TaTiNbW$_4$Cr (Cm) was studied in PET-OMat-S (machine-learned potential), where its energy of mixing from TaNb2W4Cr and TaTi2W4Cr in the R-3m structure equals -5.792 meV/atom.